Calculated properties

Calculations on gas-phase ligand exchange between Si(CH3)3(N(CH3)2) and SiCl(CH3)3 to give SiCl(CH3)2(N(CH3)2) and Si(CH3)4 with CCSD(T)//ωB97X-D3(BJ) (remark: not checked against measurements) yield a reaction enthalpy at 298 K of -9.0 kJ/mol.

With HSE06 on r2SCAN geometries, we obtain for BAs (space group F-43m) doped with 5.7×10²⁰ cm⁻³ Se occupying 1.56% of the As sublattice (periodically repeated neutral dopants, lattice constants fixed at the undoped r2SCAN values, no SOC) (remark: not checked against measurements) a Fermi level above the conduction band edge of 0.184 eV.

With r²SCAN, we obtain for an O atom (neighbours Zn at 1.84 Å (which has 4 O), In at 2.01 Å (5 O), In at 2.06 Å (5 O); 2.86 Å from the defect) at an O vacancy holding one H (charge +1; as H on metal; the missing O was bonded to 2 In, 1 Ga and 1 Zn; nearest metals Ga at 1.8 Å, Zn at 2.3 Å, In at 2.6 Å, In at 2.9 Å and In at 3.1 Å) in amorphous multicomponent oxide with In, Ga and Zn cations in a mole ratio of 3:1:1 (remark: such values missed their lab check; a learned potential made the glass) a quadrupole coupling C_Q of ¹⁷O of 4.02 MHz and a field-gradient asymmetry η of 0.43.

Calculations on the gas-phase conversion of Sc(OH)Br2 to Sc(OH)2Br via protonolysis by H2O with release of HBr with PBE0-D3(BJ)//ωB97X-D3(BJ) (remark: the same calculation in ωB97M-V missed its lab check on transition metals' reaction enthalpies) yield a reaction enthalpy at 298 K of 41.1 kJ/mol.

With PBEsol on rescaled r2SCAN geometries, we obtain for a free-standing 1.3 nm thick (0001) film of TaN (P-6m2) (9 atomic layers, both faces Ta-terminated, with 6.7 F atoms/nm² adsorbed in an ordered layer on the top face, 300 K, current along [11-20]) (remark: not checked against measurements; a slightly lower magnetic state may exist) a ballistic conductance per width of 5.30 G₀/nm, a ballistic conductance per cross-sectional area of 0.317 ×10¹⁵ S/m², a ratio to the bulk's ballistic conductance per area of 6.84 and a ratio to the bulk's conductivity (at the same constant relaxation time) of 6.05.

Calculations on thermal ALD of Rh on Rh(100) from Rh(acetylacetonate)(CO)2, followed by O2 (doses: 10 Pa for 2 s then 100 Pa for 10 s, with 5 s purges, acac: acetylacetonate) with a mean-field microkinetic model on RPBE//rev-vdW-DF2 (worse than guessing on published processes) (remark: this model missed its lab check; the model has no sink for the precursor's carbon, so any that stays limits growth; saturation is unsure, as dense layers rebuild the surface; etching; that may be false, as this functional puts deposition too far uphill; the outcome rests on a by-product's vapour pressure, which is very unsure; etching may be this functional's error) yield a net Rh growth per cycle (400 °C) of -0.42 atoms/nm².

With r2SCAN+rVV10//rev-vdW-DF2, we obtain for the SiH3SiH2SiH2–H bond-breaking step Si3H8* → SiH3SiH2SiH2* + H* on Si-terminated CoSi2(111) with 1.3 iPr-amd nm⁻² preadsorbed (1.49 nm² cell, iPr-amd: N,N'-diisopropylacetamidinate) (remark: not checked against measurements) a reaction energy (each species adsorbed separately) of -1.37 eV.

With binary-encounter-Bethe (BEB) theory on G0W0 levels//ωB97X-D3(BJ), we obtain for gaseous SnCl2I2 (name: dichlorodiiodotin) (remark: not checked against measurements) an electron-impact ionization rate coefficient (Maxwellian electrons, kT = 2 eV) of 6.7e-16 m³/s, an electron-impact ionization rate coefficient (Maxwellian electrons, kT = 3 eV) of 5.7e-15 m³/s, an electron-impact ionization rate coefficient (Maxwellian electrons, kT = 5 eV) of 3.6e-14 m³/s and an electron-impact ionization rate coefficient (Maxwellian electrons, kT = 10 eV) of 1.7e-13 m³/s.

With HSE06-D3(BJ)//r2SCAN+rVV10, we obtain for the etch step SF4(g) → F (on 1 Si) + SF3 (on 1 Si) (SF4 breaking its S-F bond) on bare Si(111), with adatoms and rest atoms (2×2) (1.54 nm² cell) (remark: not checked against measurements) an adsorption energy before reaction (negative if bound) of -0.46 eV and a reaction energy (from the separated reactants to the product) of -3.92 eV.

Calculations on polar orthorhombic (Pca21) ZrO2 with Ge on 6.25% of the cation sites and Sn on 6.25% of the cation sites (stress-free, one quasi-random Zr28Ge2Sn2O64 cell, uniform polarization reversal through the tetragonal structure) with PBEsol (remark: not checked against measurements) yield a switching barrier of 18.2 meV per formula unit, an energy of the reversed state relative to the start, with the dopants left in place of 6.5 meV per formula unit and a spontaneous polarization (half the charge switched along c) of 41.5 μC/cm².

With rev-vdW-DF2, we obtain for the reaction MoO2(acac)2(g) + 3 HCOOH(g) → Mo(s) + 2 CH2CCHC(CH2)OH(g) + 3 CO2(g) + 4 H2O(g) (acac: acetylacetonate) (remark: this method missed its lab check, putting depositions too far uphill) an electronic reaction energy of 5.29 eV, a reaction free energy with each gas at 1 bar (200 °C) of 1.41 eV, a reaction free energy with each gas at 1 bar (300 °C) of 0.67 eV and a reaction free energy with each gas at 1 bar (400 °C) of -0.08 eV.

With PBEsol on HSE06 geometries, we obtain for Ca on Al's site in wurtzite AlN (P63mc) (charge +1, spin 1, about Cs symmetry, nucleus: Ca with 5 N at 2.16 to 2.85 Å, part of the defect, 2.23 Å from the atom with the most spin) (remark: the isotropic part lacks core polarization) an isotropic ⁴³Ca hyperfine coupling a of 5.32 MHz and an axial ⁴³Ca hyperfine coupling b (A∥ = a + 2b) of 3.44 MHz.

With transition-state theory on HSE06-D3(BJ)//r2SCAN+rVV10, we obtain for the reaction WCl5 → WCl4* + Cl* (dissociative adsorption) on bare (-111) surface of monoclinic HfO2 (periodic surface cell, 1.31 nm²) (remark: r2SCAN+rVV10 missed its lab check on barriers) a log10 of the rate constant of crossing the barrier in s⁻¹ (from the adsorbed state, 100 °C) of 8.1, a log10 of the rate constant of crossing the barrier in s⁻¹ (from the adsorbed state, 200 °C) of 9.1, a log10 of the rate constant of crossing the barrier in s⁻¹ (from the adsorbed state, 300 °C) of 9.7 and a log10 of the rate constant of crossing the barrier in s⁻¹ (from the adsorbed state, 400 °C) of 10.1.

With RPBE//r2SCAN+rVV10, we obtain for the etch step (*Ge)GeH2(OH) + HCl(g) → *GeH + GeH2Cl(OH)(g) (HCl breaking the last Ge-Ge back bond) on H-terminated Ge(111) (one H per surface Ge atom) (supercell cross-section 1.25 nm²) (remark: not checked against measurements) an adsorption energy before reaction (negative if bound) of -0.12 eV, a reaction energy (from the separated reactants to the separated products) of -0.43 eV, a reaction energy (from the separated reactants to the adsorbed products, before desorption) of -0.26 eV and a desorption energy of the gaseous product of -0.17 eV.

With r2SCAN+rVV10, we obtain for the reaction Si-N-H* + Ti(NMe2)4 → Si-N-Ti(NMe2)3* + HNMe2 (next cycle's ligand exchange; following N-H* + SiCl4 → N-SiCl3* + HCl and then N-SiCl3* + NH3 → N-SiCl2(NH2)* + HCl and then N-SiCl2(NH2)* + NH3 → N-SiCl(NH2)2* + HCl and then N-SiCl(NH2)2* + NH3 → N-Si(NH2)3* + HCl; the grafted Si is bonded to one NH of the surface) on NH2/NH-terminated β-Si3N4(0001) (6.0 and 6.0 nm⁻², respectively) (slab area 1.50 nm² per cell) (remark: this method missed its lab check on barriers) an activation barrier (from the adsorbed state) of 0.65 eV, a transition-state energy (relative to the separated reactants) of -0.10 eV and a reverse barrier (from the adsorbed products) of 0.29 eV.

With DD-PBE0 on HSE06 geometries, we obtain for a Ni_i center in alpha-Al2O3 (R-3c, no. 167) (charge -1, spin 1/2, about C1 symmetry, nucleus: Al with 5 O at 1.83 to 2.07 Å and 1 Ni at 2.28 Å, 2.28 Å from the atom with the most spin) (remark: this charge is never the stable one; the isotropic part lacks core polarization) an isotropic ²⁷Al hyperfine coupling a of 498 MHz and an axial ²⁷Al hyperfine coupling b (A∥ = a + 2b) of 14.6 MHz.